Computed values

| Compound | Symmetry | Method | Mean imaginary part of the interband dielectric function from 800 to 2500 nm |
|---|---|---|---|
| Ti4AlCN2 | P63/mmc | DFT (r2SCAN) | 38 |